Simulation summary

We ran OFR2 on Pd3Ag2Sb (Cmmm) and found that its ΔH_f is -0.21 eV/atom.
We ran PBEsol on LaLuAsBi (R3m) and found that its ΔH_f is -1.17 eV/atom.